| Formula | Symmetry | Case | Method | Remark | Result |
|---|---|---|---|---|---|
| HfN6Nb3Ta2 | P-6m2 | Zr dopant on a Ta site, 1 out of 8 | PBEsol+DMFT | - | highest long-lived on-site d-electron moment in the paramagnetic (PM) phase 0.059 μ_B; largest unscreened (instantaneous) d-shell local moment 1.570 μ_B |
| Fe5Zn | Cmmm | - | PBEsol+DMFT | - | highest long-lived on-site d-electron moment in the paramagnetic (PM) phase 2.006 μ_B; largest unscreened (instantaneous) d-shell local moment 2.425 μ_B |
| Ga2MnO8Sb | Cmmm | - | PBEsol+DMFT | - | highest long-lived on-site d-electron moment in the paramagnetic (PM) phase 2.281 μ_B; largest unscreened (instantaneous) d-shell local moment 2.686 μ_B |
| Co2NiTa(0001) slab | R-3m | 18.5 Å thick film | PBEsol+DMFT | - | highest long-lived on-site d-electron moment in the paramagnetic (PM) phase 0.465 μ_B; largest unscreened (instantaneous) d-shell local moment 1.498 μ_B; quasiparticle mass renormalisation 1.614 |
| GeMn2Se4(101) slab | I-42m | 5.1 Å thick film | PBEsol+DMFT | not the ground state | highest long-lived on-site d-electron moment in the paramagnetic (PM) phase 4.789 μ_B; largest unscreened (instantaneous) d-shell local moment 4.812 μ_B |
| Fe3Ni7 | C2/m | - | PBEsol+DMFT | - | highest long-lived on-site d-electron moment in the paramagnetic (PM) phase 2.545 μ_B; largest unscreened (instantaneous) d-shell local moment 2.759 μ_B |
| ZrCo2P2 | I4/mmm | (100) surface, 5.5 Å film | PBEsol+DMFT | - | highest long-lived on-site d-electron moment in the paramagnetic (PM) phase 0.179 μ_B; largest unscreened (instantaneous) d-shell local moment 1.375 μ_B; quasiparticle mass renormalisation 1.276 |
| NdNi2Sb2 | P4/nmm | - | PBEsol+DMFT | - | highest long-lived on-site d-electron moment in the paramagnetic (PM) phase 0.057 μ_B; largest unscreened (instantaneous) d-shell local moment 0.946 μ_B; quasiparticle mass renormalisation 1.184 |
| wurtz-stannite Ag2CdGeS4 | - | Mo dopant on an Ag site, 1 out of 8 | PBEsol+DMFT | - | highest long-lived on-site d-electron moment in the paramagnetic (PM) phase 0.823 μ_B; largest unscreened (instantaneous) d-shell local moment 1.713 μ_B |
| Co2Ni3Pt2(001) slab | I4/mmm | 12.2 Å thick film | PBEsol+DMFT | - | highest long-lived on-site d-electron moment in the paramagnetic (PM) phase 1.475 μ_B; largest unscreened (instantaneous) d-shell local moment 1.837 μ_B; quasiparticle mass renormalisation 3.655 |
| AgAl12Cu3 | Fmmm | Mn dopant on a Cu site (next to 4 Ag and 8 Al), 1 out of 6 | PBEsol+DMFT | - | highest long-lived on-site d-electron moment in the paramagnetic (PM) phase 2.826 μ_B; largest unscreened (instantaneous) d-shell local moment 3.122 μ_B |
| GeTaV | Pnma | - | PBEsol+DMFT | - | highest long-lived on-site d-electron moment in the paramagnetic (PM) phase 0.095 μ_B; largest unscreened (instantaneous) d-shell local moment 1.807 μ_B; quasiparticle mass renormalisation 1.137 |
| As8Ca4Cu5MnNi2 | I-42m | - | PBEsol+DMFT | - | highest long-lived on-site d-electron moment in the paramagnetic (PM) phase 3.456 μ_B; largest unscreened (instantaneous) d-shell local moment 3.630 μ_B |
| CuGa4AlO8 | F-43m | neutral H interstitial, 28-atom cell | PBEsol+DMFT | - | highest long-lived on-site d-electron moment in the paramagnetic (PM) phase 0.000 μ_B; largest unscreened (instantaneous) d-shell local moment 0.189 μ_B |
| La2CrAl3 | P63/mmc | (10-10) surface, 9.9 Å film | PBEsol+DMFT | - | highest long-lived on-site d-electron moment in the paramagnetic (PM) phase 4.036 μ_B; largest unscreened (instantaneous) d-shell local moment 4.177 μ_B |
| Mn10Ge3Si3 | P-62m | neutral N interstitial, 32-atom cell | PBEsol+DMFT | - | highest long-lived on-site d-electron moment in the paramagnetic (PM) phase 2.993 μ_B; largest unscreened (instantaneous) d-shell local moment 3.276 μ_B |